DFT results

AlP (F-43m) with Si on 6.25% of the P sites (1.5×10²¹ cm⁻³) (periodic array of neutral dopants, at the undoped r2SCAN lattice, no spin-orbit coupling) was studied in TASK on r²SCAN geometries (remark: not checked against measurements; its carriers are neither clearly free nor bound; the valence band edge is ill-defined), where its theoretical mean energy of the in-gap impurity band above the valence band maximum equals 0.17 eV, its theoretical lower edge of the in-gap impurity band relative to the VBM equals -0.15 eV, its theoretical energy above the VBM of the top of the impurity band in the bandgap equals 0.45 eV, its occupancy of the in-gap impurity band equals 76 %, its Si contribution to the impurity band in the band gap equals 24 % and its in-gap IB weight on the NN atoms of Si equals 17 %.
Within LAK on r²SCAN geometries, bulk SiGe (F-43m) in which O substitutes for 6.25% of the Si (N_O = 1.5×10²¹ cm⁻³) (ordered alloy, periodic array of neutral dopants, at the undoped r2SCAN lattice, site symmetry mm2, no spin-orbit coupling) (remark: not checked against measurements; the host is distorted throughout the cell; another form is close in energy, and other methods may prefer it) is found to have a theoretical mean energy of the in-gap impurity band above the valence band maximum of 0.82 eV, a theoretical lower edge of the in-gap impurity band relative to the VBM of 0.58 eV, a theoretical energy above the VBM of the top of the impurity band in the bandgap of 1.14 eV, an occupancy of the in-gap impurity band of 0.0 %, an O contribution to the impurity band in the band gap of 6 % and an in-gap IB weight on the NN atoms of O of 50 %.
ZnO (hexagonal, P63mc) with 6.25% Ge occupancy on the Zn site (2.6×10²¹ cm⁻³) (periodic array of neutral dopants, undoped r2SCAN lattice, site symmetry m, no SOC) was studied in LAK on r²SCAN geometries (remark: not checked against measurements), where its theoretical mean energy of the in-gap impurity band above the valence band maximum equals 0.87 eV, its theoretical lower edge of the in-gap impurity band relative to the VBM equals 0.36 eV, its theoretical energy above the VBM of the top of the impurity band in the bandgap equals 0.97 eV, its occupancy of the in-gap impurity band equals 100 %, its Ge contribution to the impurity band in the band gap equals 26 % and its in-gap IB weight on the NN atoms of Ge equals 50 %.
Within r²SCAN, Si (Fd-3m) doped with 1.56 at.% substitutional Se (7.7×10²⁰ cm⁻³) (periodic dopants in charge state q = 0, undoped lattice parameters from r2SCAN, w/o SOC) (remark: not checked against measurements; its carriers are neither clearly free nor bound) is found to have a theoretical mean energy of the in-gap impurity band above the valence band maximum of 0.80 eV, a theoretical lower edge of the in-gap impurity band relative to the VBM of 0.36 eV, a theoretical energy above the VBM of the top of the impurity band in the bandgap of 0.98 eV, an occupancy of the in-gap impurity band of 89 %, a Se contribution to the impurity band in the band gap of 13 % and an in-gap IB weight on the NN atoms of Se of 36 %.
InGaZnO4 (R3m) with Sb on 11.1% of the Zn sites (1.4×10²¹ cm⁻³) (crystal with Ga and Zn in separate layers, periodic array of neutral dopants, at the undoped r2SCAN lattice, site symmetry m, no spin-orbit coupling) was studied in LAK on r²SCAN geometries (remark: not checked against measurements; another form is close in energy, and other methods may prefer it), where its theoretical mean energy of the in-gap impurity band above the valence band maximum equals 1.43 eV, its theoretical lower edge of the in-gap impurity band relative to the VBM equals 1.06 eV, its theoretical energy above the VBM of the top of the impurity band in the bandgap equals 1.51 eV, its occupancy of the in-gap impurity band equals 100 %, its Sb contribution to the impurity band in the band gap equals 30 % and its in-gap IB weight on the NN atoms of Sb equals 48 %.